* aqueous Ge–N bond cleavage by H2O2 (O–O bond intact) in the GeF3-NH2 cluster model of an oxidized germanium nitride surface, 3 further explicit waters, etchant at 1 mol/L, an alternative to the lowest path found, associative path: r2SCAN-D4/SMD//B3LYP-D4 (remark: this method missed its lab check; rough, as a constrained structure stands in for a saddle; a structure keeps a stray imaginary mode) Gibbs free energy barrier at 25 °C (largest rise from the reactants or any preceding minimum) 77.5 kJ mol⁻¹
* Ta-O cleavage by aqueous acetic acid in a TaO(OH)2-OTaO(OH)2 cluster representing Ta2O5, 3 further explicit waters, etchant at 1 mol/L, a path on which the metal first binds the new group: ωB97M-V/SMD//B3LYP-D4 (remark: this method missed its lab check; the metal has fewer neighbors than in many solids, so may react far more easily than its film; the metal may hold too few waters; ωB97M-V's barriers on metals are below measured ones; forms with a further bridge, which can be much lower, were left out) Gibbs free energy barrier at 25 °C (largest rise from the reactants or any preceding minimum) 53.4 kJ mol⁻¹, log₁₀(k_TST/s⁻¹) per bond (25 °C, [etchant] = 1 M) 3.4